r2SCAN run on amorphous Ru80P20 with one added Pd atom, largest-void insertion with ionic relaxation, mean of the per-site values (remark: not checked against measurements; a learned potential made the glass) finished: solution energy relative to bulk Pd = 0.98 eV
r2SCAN run on Ti [#194], Be at a substitutional site (remark: not checked against measurements) finished: solution energy of Be relative to bulk Be = 0.30 eV